DFT results

ullmannite-type IrSbSe by AMSET (on r2SCAN's bands) -> electron mobility in the cell 58.0 cm2/V·s, hole mobility (μ$_{h}$) of the cell's absorber 190.5 cm2/V·s
ZnSnAsP (I2$_{1}$2$_{1}$2$_{1}$) by AMSET (on r2SCAN's bands) -> electron mobility in the cell 5622.5 cm2/V·s, hole mobility (μ$_{h}$) of the cell's absorber 343.2 cm2/V·s
half-Heusler TiPtSn (F$\bar{4}$3m), light: 638, lifetime: 1, gap: G0W0, bands: semilocal by AMSET (on r2SCAN's bands) -> electron mobility in the cell 97.0 cm2/V·s, hole mobility (μ$_{h}$) of the cell's absorber 49.3 cm2/V·s
Sc$_{2}$Se$_{2}$S (C2/m) by AMSET (on r2SCAN's bands) -> electron mobility in the cell 59.7 cm2/V·s, hole mobility (μ$_{h}$) of the cell's absorber 57.3 cm2/V·s
Hg$_{2}$BeTe$_{3}$ (Cmc2$_{1}$) by AMSET (on r2SCAN's bands) -> electron mobility in the cell 795.4 cm2/V·s, hole mobility (μ$_{h}$) of the cell's absorber 67.8 cm2/V·s
ordered NdMg$_{0.5}$Zn$_{0.5}$AsO (P$\bar{4}$m2) by AMSET (on r2SCAN's bands) -> electron mobility in the cell 63.7 cm2/V·s, hole mobility (μ$_{h}$) of the cell's absorber 27.3 cm2/V·s
In$_{3}$AsP$_{2}$ (Cc) by AMSET (on r2SCAN's bands) -> electron mobility in the cell 4538.2 cm2/V·s, hole mobility (μ$_{h}$) of the cell's absorber 159.9 cm2/V·s
germanium ditelluride (I$\bar{4}$2d) by AMSET (on r2SCAN's bands) -> electron mobility in the cell 74.5 cm2/V·s, hole mobility (μ$_{h}$) of the cell's absorber 68.0 cm2/V·s
LiSr$_{2}$GaAs$_{2}$F$_{2}$ (P$\bar{4}$m2) by AMSET (on r2SCAN's bands) -> electron mobility in the cell 91.9 cm2/V·s, hole mobility (μ$_{h}$) of the cell's absorber 17.6 cm2/V·s
Sr$_{2}$Sn (Pnma), light: 638, lifetime: 1, gap: G0W0, bands: semilocal by AMSET (on r2SCAN's bands) -> electron mobility in the cell 144.2 cm2/V·s, hole mobility (μ$_{h}$) of the cell's absorber 40.4 cm2/V·s
SnP$_{2}$S$_{6}$ (R3) by AMSET (on r2SCAN's bands) -> electron mobility in the cell 46.5 cm2/V·s, hole mobility (μ$_{h}$) of the cell's absorber 14.8 cm2/V·s
cubic magnesium germanide, light: 638, lifetime: 1, gap: G0W0, bands: semilocal by AMSET (on r2SCAN's bands) -> electron mobility in the cell 320.7 cm2/V·s, hole mobility (μ$_{h}$) of the cell's absorber 132.9 cm2/V·s
Zn2Sn2As3P (C2) by AMSET (on r2SCAN's bands) -> electron mobility in the cell 8781.9 cm2/V·s, hole mobility (μ$_{h}$) of the cell's absorber 353.3 cm2/V·s
ordered ZnTe$_{0.8}$S$_{0.2}$ (P3m1) by AMSET (on r2SCAN's bands) -> electron mobility in the cell 143.7 cm2/V·s, hole mobility (μ$_{h}$) of the cell's absorber 128.7 cm2/V·s
NaSi$_{2}$N$_{3}$ (Cmc2$_{1}$) by AMSET (on r2SCAN's bands) -> electron mobility in the cell 274.6 cm2/V·s, hole mobility (μ$_{h}$) of the cell's absorber 24.9 cm2/V·s
ordered Mg$_{0.5}$Cd$_{0.5}$Se (Pmn2$_{1}$) by AMSET (on r2SCAN's bands) -> electron mobility in the cell 202.3 cm2/V·s, hole mobility (μ$_{h}$) of the cell's absorber 17.7 cm2/V·s
YAlTe$_{3}$ (Cmc2$_{1}$) by AMSET (on r2SCAN's bands) -> electron mobility in the cell 46.9 cm2/V·s, hole mobility (μ$_{h}$) of the cell's absorber 60.0 cm2/V·s
Bi$_{3}$InSe$_{6}$ (R3m) by AMSET (on r2SCAN's bands) -> electron mobility in the cell 175.3 cm2/V·s, hole mobility (μ$_{h}$) of the cell's absorber 56.6 cm2/V·s
PS$_{2}$ (P2$_{1}$) by AMSET (on r2SCAN's bands) -> electron mobility in the cell 29.9 cm2/V·s, hole mobility (μ$_{h}$) of the cell's absorber 22.5 cm2/V·s
Ba$_{3}$InAs$_{3}$ (Pnma) by AMSET (on r2SCAN's bands) -> electron mobility in the cell 40.5 cm2/V·s, hole mobility (μ$_{h}$) of the cell's absorber 24.0 cm2/V·s
CuMg$_{2}$InSe$_{4}$ (I$\bar{4}$2m), light: 638, lifetime: 1, gap: HSE06, bands: semilocal by AMSET (on r2SCAN's bands) -> electron mobility in the cell 383.5 cm2/V·s, hole mobility (μ$_{h}$) of the cell's absorber 13.9 cm2/V·s
Cd$_{3}$Te$_{2}$Se (Cc) by AMSET (on r2SCAN's bands) -> electron mobility in the cell 633.3 cm2/V·s, hole mobility (μ$_{h}$) of the cell's absorber 34.6 cm2/V·s
YAlSe3 (Pm), light: 520, lifetime: 1, gap: HSE06, bands: semilocal, shift: -0.23 by AMSET (on r2SCAN's bands) (remark: with an input set by hand) -> electron mobility in the cell 16.2 cm2/V·s, hole mobility (μ$_{h}$) of the cell's absorber 5.9 cm2/V·s
BiSbSe3 (Pnma) by AMSET (on r2SCAN's bands) -> electron mobility in the cell 43.9 cm2/V·s, hole mobility (μ$_{h}$) of the cell's absorber 8.0 cm2/V·s
InSe$_{3}$ (P1) by AMSET (on r2SCAN's bands) -> electron mobility in the cell 67.2 cm2/V·s, hole mobility (μ$_{h}$) of the cell's absorber 5.7 cm2/V·s
LaGaSe$_{2}$ (R$\bar{3}$m), light: 405, lifetime: 1, gap: HSE06, bands: semilocal by AMSET (on r2SCAN's bands) -> electron mobility in the cell 12.0 cm2/V·s, hole mobility (μ$_{h}$) of the cell's absorber 48.9 cm2/V·s
chalcopyrite magnesium silicon arsenide by AMSET (on r2SCAN's bands) -> electron mobility in the cell 391.5 cm2/V·s, hole mobility (μ$_{h}$) of the cell's absorber 327.6 cm2/V·s
K2MoS4 (Pnma) by AMSET (on r2SCAN's bands) -> electron mobility in the cell 6.8 cm2/V·s, hole mobility (μ$_{h}$) of the cell's absorber 3.9 cm2/V·s
LiSi$_{3}$P$_{3}$ (Pbam), light: 520, lifetime: 1, gap: HSE06, bands: semilocal by AMSET (on r2SCAN's bands) -> electron mobility in the cell 73.3 cm2/V·s, hole mobility (μ$_{h}$) of the cell's absorber 23.5 cm2/V·s
BaCd$_{2}$P$_{2}$ (P$\bar{3}$m1), light: sun, lifetime: 1, gap: HSE06, bands: semilocal by AMSET (on r2SCAN's bands) -> electron mobility in the cell 269.3 cm2/V·s, hole mobility (μ$_{h}$) of the cell's absorber 73.7 cm2/V·s
Ga2AlTe3 (C2/m), light: 638, lifetime: 1, gap: HSE06, bands: semilocal, shift: -0.16 by AMSET (on r2SCAN's bands) (remark: with an input set by hand) -> electron mobility in the cell 168.3 cm2/V·s, hole mobility (μ$_{h}$) of the cell's absorber 33.7 cm2/V·s
ordered Mg$_{0.25}$Cd$_{0.25}$Zn$_{0.5}$Te (I$\bar{4}$), light: lamp, lifetime: 1, gap: HSE06, bands: semilocal by AMSET (on r2SCAN's bands) -> electron mobility in the cell 414.9 cm2/V·s, hole mobility (μ$_{h}$) of the cell's absorber 45.9 cm2/V·s